Task: estimate the ωB97M-V/SMD//B3LYP-D4 with no outer waters result for aqueous [Au(HSO4)(OH)(H2O)2]⁺ (square planar, singlet, ligand bound by 1 sulfuryl O, protonated at sulfuryl O; ligand, in any protonation state: sulfate).
Answer: Wiberg bond order from Au to the ligand's sulfuryl O 0.46, Wiberg bond order of the Au–hydroxide bond 0.58, smallest Wiberg bond order among the Au–OH2 bonds 0.29 and maximum gold–water bond order (Wiberg) 0.34